First-principles data

crystal; space group; theory; reciprocal of the direction-averaged inverse hole effective mass [mₑ]; polycrystalline shear modulus in the Voigt-Reuss-Hill approximation [GPa]; E_VRH [GPa]; c11 [GPa]; c12 [GPa]
NaRhS2; R3m, #160; DFT-PBEsol; 1.429; 28.38; 75.37; 149.8; 56.22